Simulation summary

At the DD-r2SCAN level, an Ir interstitial (Ir_i) in monoclinic HfO2 (P2_1/c) (net spin 1 μB at charge 0 and 0 μB at charge -1, in a metastable form at charge 0) (remark: one charge is never the lowest (negative U); such values missed their lab check) shows an emission FWHM at 0 K for electron capture in charge state 0 of 0.52 eV.
According to transition-state theory on HSE06-D3(BJ)//r2SCAN+rVV10, the reaction O-Si(nPr)(OMe)2* + H2O → O-Si(nPr)(OH)(OMe)* + MeOH (co-reactant's ligand exchange; following O-H* + Si(nPr)(OMe)3 → O-Si(nPr)(OMe)2* + MeOH; the grafted Si is bonded to one O of the surface) on α-cristobalite SiO2(101) with 4.9 single silanols per nm² (1.63 nm² cell) (remark: r2SCAN+rVV10 missed its lab check on barriers; a higher saddle may lie on the way) has a log10 of the rate constant in s⁻¹ from the adsorbed state at 300 °C of -0.2 and a log10 of the rate constant in s⁻¹ from the adsorbed state at 400 °C of 1.5.
At the DFT (r2SCAN) level, As on Si's site next to a vacancy of C in 4H-SiC (P63mc) (on the hexagonal site of Si and the quasi-cubic site of C, net spin 0 μB at charge +3 and 1 μB at charge +2) (remark: the pair isn't bound at some charges; such energies were too low in their lab check) shows an E_em for electron capture at q = +3 (vertical, if radiative) of 1.82 eV and a vertical excitation energy from the VBM to the defect level, initial charge state +3 of 0.78 eV.
According to optB86b-vdW on r2SCAN geometries, Ni on Ta's site in Ta4N3 (I4/mmm) (an ordered alloy, the lowest of the inequivalent sites, rich limits set by the pure elements or spontaneous vacancies, ignoring other compounds) (remark: not checked against measurements) has a solution energy of Ni under Ta-rich conditions, relative to bulk Ni of 1.28 eV and a solution energy of Ni under N-rich conditions, relative to bulk Ni of 0.48 eV.
At the PBE0-D3(BJ)//ωB97X-D3(BJ) level, the gas-phase ion-pair formation e⁻ + Rh(iPr-amd)(CO)2 → Rh(iPr-amd)(CO)⁻ + CO⁺ + e⁻ (iPr-amd: N,N'-diisopropylacetamidinato) (remark: not checked against measurements) shows a thermochemical threshold at 0 K of 15.11 eV.
According to HSE06-D3(BJ)//r2SCAN+rVV10, the reaction Al (adatom) + In (top layer) → Al (top layer) + In (adatom) (incorporation of an adatom) on clean InP(110) slab (1.47 nm² cell) (remark: its k-points omit Γ, so the gap may be too wide) has a theoretical gap of the thin slab with its surface states (with Al as an adatom) of 0.98 eV, a highest occupied level of the slab (with Al as an adatom, relative to vacuum) of -4.73 eV, a lowest unoccupied level of the slab (with Al as an adatom, relative to vacuum) of -3.75 eV, a theoretical gap of the thin slab with its surface states (with Al in the top layer, and the In atom that it displaced as an adatom nearby) of 0.92 eV, a highest occupied level of the slab (with Al in the top layer, and the In atom that it displaced as an adatom nearby, relative to vacuum) of -4.42 eV and a lowest unoccupied level of the slab (with Al in the top layer, and the In atom that it displaced as an adatom nearby, relative to vacuum) of -3.50 eV.
At the PW6B95-D3(BJ)//ωB97X-D3(BJ) level, the gas-phase Al(C2H5)3 + Al(CH3)3 ligand-exchange product complex before dissociation into Al(C2H5)2(CH3) and Al(C2H5)(CH3)2 (singlet) (remark: not checked against measurements) shows an enthalpy relative to the separated reactants at 298 K of -97.3 kJ/mol.
According to scalar-relativistic r2SCAN, the isolated neutral Zn–Re diatomic system (lowest electronic state found) has a gap from the lowest to the next electron configuration found with the atoms 2.2 Å apart of 0.26 eV, a gap from the lowest to the next electron configuration found with the atoms 2.4 Å apart of 0.05 eV and a gap from the lowest to the next electron configuration found with the atoms 2.6 Å apart of 0.18 eV.
At the scalar-relativistic r2SCAN level, the isolated neutral Tc–Hg diatomic system (lowest electronic state found, spin-unrestricted) shows a difference between the numbers of majority- and minority-spin electrons at 1.6 Å of 3, a difference between the numbers of majority- and minority-spin electrons at 1.8 Å of 3, a difference between the numbers of majority- and minority-spin electrons at 2 Å of 5, a difference between the numbers of majority- and minority-spin electrons at 2.2 Å of 5, a difference between the numbers of majority- and minority-spin electrons at 2.4 Å of 5 and a difference between the numbers of majority- and minority-spin electrons at 2.6 Å of 5.
According to r2SCAN+rVV10//rev-vdW-DF2, Mo(HBr)(NH2)Br2 adsorbed on Mo/N-terminated β-Mo2N(001) (remark: the same calculation in rev-vdW-DF2 missed its lab check; some starts fell apart, so it may be short-lived) has an E_f (vs. Mo(s), HBr(g), NH3(g), H2(g)) of -4.82 eV.
According to PBE0-D3(BJ)//ωB97X-D3(BJ), the reactant complex of the gas-phase reaction Al(CH3CH(CH3)O)(CH3)2 + Si(OH)(CH3)(OSiH3)2 → Al(OSi(CH3)(OSiH3)2)(CH3)2 + CH3CH(CH3)OH (singlet; second reactant: a molecular model of a silanol beside a methyl; surface modeled: a low-k organosilicate) (remark: not checked against measurements) has an enthalpy relative to the separated reactants at 298 K of -100.4 kJ/mol.
At the hybrid DFT (HSE06) level, an N dangling bond (backed by two Si) near the interface of Si3N4 on Si(001) (3.0 Å into the amorphous Si3N4 from interface 1, total charge 0, reaction: N• + H2 → N-H + H) (remark: one path at one site in one model; the released atom ends up bonded, not free; an end point may not be fully relaxed; the path dips below its end; not checked against measurements) shows a final-state energy on the reaction path, measured from the unreacted neutral dangling bond and isolated H2 of -0.54 eV.
At the ωB97M-V//ωB97X-D3(BJ) level, the reaction GaH(NH2)(g) + e⁻ → GaH⁻(g) + NH2(g) (remark: not checked against measurements) shows a thermochemical threshold at 0 K of 2.06 eV.
According to r2SCAN+rVV10, single Hf atom on suspended single-layer InSe with one V_Se in the top face (remark: this method missed its lab check; the atom pulls one of the sheet's from its place; a lower state that displaces an atom of the sheet isn't counted) has a depth of the deepest binding site below the free-atom energy (positive if bound) of 5.57 eV, an energy change on moving one Hf atom from the bulk to its most stable site of 1.11 eV and an energy at the most stable site relative to an adatom on the pristine sheet of -0.92 eV.
According to DFT (r2SCAN), the 12 O atoms (those within 4 Å of the defect) at interstitial H (charge -1; as H on metal; nearest metals In at 1.8 Å, In at 2.6 Å, In at 3.2 Å, In at 3.4 Å and Ga at 3.4 Å) in amorphous multicomponent oxide with In, Ga and Zn cations in a mole ratio of 1:2:1 (remark: not checked against measurements; a learned potential made the glass; usually not the lowest form at this charge; without the cell's charged background, about 0.2 eV higher per unit of positive charge) has an average initial-state O 1s BE shift vs. the same atoms in the defect-free cell of 0.02 eV.
At the DFT (r2SCAN) level, an O atom (bonded to 2 In and 1 Ga; 2.71 Å from the defect) at an O vacancy (charge 0; the missing O was bonded to 2 In and 1 Ga; nearest metals In at 1.5 Å, Ga at 1.9 Å, Zn at 3.0 Å, In at 3.1 Å and Ga at 3.4 Å) in InGaZnO4 (amorphous, low density, 4.75 g/cm³) (remark: not checked against measurements; a learned potential made the glass; includes a lasting rearrangement of the glass; with the core hole its sign may differ) shows an initial-state O 1s core-level shift (CLS) from the mean O binding energy in the defect-free film of -0.10 eV and a change in the atom's initial-state O 1s binding energy on introducing the defect of 0.01 eV.
According to ωB97M-V//ωB97X-D3(BJ), the gas-phase dissociation HfF2(NH2)⁻ → HfF2⁻ + NH2 (remark: not checked against measurements) has a reaction energy for dissociation at 0 K of 4.31 eV.
At the transition-state theory with Eckart tunneling on PW6B95-D3(BJ)//ωB97X-D3(BJ) level, the gas-phase abstraction Ru(chd)(CO)3 + H → Ru(cyclo[CH2CHCHCHCHCH])(CO)3 + H2 (chd: 1,3-cyclohexadiene) (remark: not checked against measurements) shows a log₁₀[k_∞(100 °C)/(cm³ molec⁻¹ s⁻¹)] of -11.3, a log₁₀[k_∞(200 °C)/(cm³ molec⁻¹ s⁻¹)] of -11.2, a log₁₀[k_∞(300 °C)/(cm³ molec⁻¹ s⁻¹)] of -11.0 and a log₁₀[k_∞(400 °C)/(cm³ molec⁻¹ s⁻¹)] of -10.9.
At the harmonic transition-state theory on RPBE//rev-vdW-DF2 level, the reaction CHOH* → COH* + H* on Ni/Si-terminated NiSi(010) (axes b < a < c) shows a log10 k_f(200 °C) in s⁻¹ of 5.4, a log10 k_f(300 °C) in s⁻¹ of 6.9, a log10 k_f(400 °C) in s⁻¹ of 8.0 and a log10 of the reverse reaction rate per site in s⁻¹ at unit coverages and 300 °C of 7.5.
At the PBE0-D3(BJ) level, the gas-phase reaction [AlFCl2]2 → 2 AlFCl2 shows an enthalpy of dissociation at 298 K of 186.3 kJ/mol and a reaction entropy change at 298 K, 1 bar of 194 J/(mol K).
At the r2SCAN + T-matrix and Boltzmann transport level, C on B's site in BN (F-43m) (neutral, 1 unpaired electron, 1e20 defects/cm³, 300 K, relaxation-time approximation) (remark: this method missed its lab check; leaves out scattering by the defect's spin or reorientation) shows a frequency at which the cumulative κ_L reaches 50% of its total of 8.6 THz and a phonon mean free path ℓ at which the normalised accumulated κ is 50% of 350 nm.
According to HSE06 on r2SCAN+rVV10 geometries, a Pca2_1 ZrO2 (101) slab in vacuum (8 cation layers) (polar axis c, in-plane lattice relaxed, with areas as cut, bare, faces named by its polarization as cut) (remark: not checked against measurements; the film left that phase as it relaxed, and what it became depends on the search; the k-mesh can miss a band edge) has an IE (positive polar face) of 6.16 eV, an E_vac − E_VBM at the negative polar surface of 7.32 eV, a depth of the conduction band minimum below the vacuum level of the positive polar face of 2.01 eV, an electron affinity χ of the negatively poled surface of 3.17 eV and a theoretical energy band gap (counting any surface states) of 4.15 eV.
According to r2SCAN-D4/SMD//B3LYP-D4, the aqueous oxidation of the Si-H bond of Si(AsH2)(SiH3)(OH)-H (a cluster model of silicon with arsenic) by H2O2 (3 further explicit waters, etchant at 1 mol/L, an alternative to the lowest path found, one-step oxidation) (remark: this method missed its lab check) has an activation free energy at 25 °C (largest rise from the reactants or any earlier minimum) of 83.2 kJ/mol.
At the r2SCAN+rVV10//rev-vdW-DF2 level, the reaction O2* → 2 O* on Rh(211) precovered with 16.9 O per nm² (1.07 nm² cell) (remark: the same calculation in rev-vdW-DF2 missed its lab check on clean surfaces' barriers; the surface itself rearranges; an adsorbed state may be short-lived; the layer has a lower arrangement that the search missed; the energy of spin polarization is rev-vdW-DF2's; may include a further rebuilding of the surface; the layer is metastable; the products may have a lower form, or attract; the slab's lower magnetic state isn't used) shows a reverse barrier referenced to the products adsorbed separately of 0.71 eV.